First-principles data

Compound & System & Functional & Remark & Result \\
\hline
α-cristobalite SiO$_{2}$(101) slab bearing 4.9 single silanols (≡Si-OH) per square nanometer of surface & band of the rock of CH3 bonded to Si (mixed with the antisymmetric Si-C stretch of CH3 bonded to Si; the 3rd highest in wavenumber of 3 such; 2 modes per cell) at the reacting site before the step O-SiMe3* + AlMe2(OiPr) → O-AlMe(OiPr)* + SiMe4 (earlier: SiMe3(NMe2) binds at O-H and loses NMe2 as HNMe2), computational cell 1.6 nm² in area & DFT-PBEsol & not checked against measurements; rough, from few k-points & total in-plane IR intensity per cell (both components added) 35 km/mol \\
TeO$_{2}$ (amorphous) & reaction Te-O + H2O → Te-OH + H-O of one molecule with one Te-O bond, one bond chosen as representative, 2.02 Å long, coordination 4 O at the attacked Te and 2 Te at the leaving O, angle at that O 119° & r2SCAN+rVV10 & not checked against measurements; a learned potential made the glass & energy of the unreacted molecule adjacent to the bond vs. the isolated molecule and guest-free glass 0.04 eV \\
clean m-ZrO$_{2}$($\bar{1}$11) & surface Zr atom (bonded to 6 O, and to C of the adsorbate; 1.1 Å below the adsorbate-free surface's top heavy atom) beside intact adsorbed CO, adsorbed at a surface density of 0.75 × 10¹⁴ per cm² & HSE06 ΔSCF on r2SCAN+rVV10 geometries & its lab check passed, but had no case like this; its calibration, in a metal, may not carry over; less sure for a transition metal in a compound & Zr 3d5/2 core-level binding energy (CLBE, from the surface's pre-adsorption vacuum level, aligned to one measured peak) 186.97 eV \\
single W adatom on one layer of pseudomorphic Rh on Ir(111) & - & RPBE & the same calculation in r2SCAN+rVV10 missed its lab check on metal adatoms; the added element's arrangement is assumed & atomic adsorption energy with respect to the isolated atom (negative means binding) -5.762 eV \\
Zn$_{2}$SiO$_{4}$ (amorphous) & reaction Zn-O + H2 → Zn-H + H-O of one molecule with one Zn-O bond, 2.01 Å bond (low-product choice), Zn attacked with 5 O neighbours, leaving O with 1 Si and 2 Zn neighbours at 95° and 140° to the bond & r2SCAN on r2SCAN+rVV10 geometries & not checked against measurements; a learned potential made the glass; the search is unsure in glasses with a metal & energy of the unreacted molecule adjacent to the bond vs. the isolated molecule and guest-free glass 0.00 eV \\
hydroxylated α-Al$_{2}$O$_{3}$(0001) termination with 15.3 μ-OH/nm² & O atom (in CH3AlClO3; bonded to O and Al; accepting an H bond from O) of the adsorbed product of the step O-AlMeCl* + O3 → O-AlCl(OOOMe)* (earlier: AlMe2Cl monomer binds at O-H and loses Me as CH4), adsorbed at a surface density of 0.73 × 10¹⁴ per cm² & HSE06 ΔSCF on r2SCAN+rVV10 geometries & not checked against measurements; the product may have lower forms; less sure, as electrons probably drifted into a level that the hole pulls down & BE(O 1s) − BE(O 1s, O bonded to O in O$_{3}$ gas) -5.59 eV \\
planar-constrained hexagonal h-BeO with 33.3% of the cations replaced by Zn & fully relaxed, single Be$_{32}$Zn$_{16}$O$_{48}$ SQS & DFT-PBEsol & the same calculation in HSE06 missed its lab check & computed band gap (counting any defect levels) 2.85 eV \\
reaction Ru(C6H6)(chd)* → Ru(C6H6)* + chd* on Al-terminated RuAl(100) precovered with 22.3 Ru per nm² & 1.61 nm² cell, chd: 1,3-cyclohexadiene & harmonic transition-state theory on r2SCAN+rVV10//rev-vdW-DF2 & the same calculation in rev-vdW-DF2 missed its lab check on clean surfaces' barriers; the surface itself rearranges; may include the slab's own magnetism; an adsorbate's ring lies on the surface, and has nearly left its metal; it may split as it lands; the search may have missed a lower arrangement of the layer; no saddle, and the path may rise further; may be too fast, as any rise to the separated fragments isn't counted & base-10 logarithm of the forward reaction rate constant in s⁻¹ at 200 °C -5.4; base-10 logarithm of the forward reaction rate constant in s⁻¹ at 300 °C -2.1; base-10 logarithm of the forward reaction rate constant in s⁻¹ at 400 °C 0.2 \\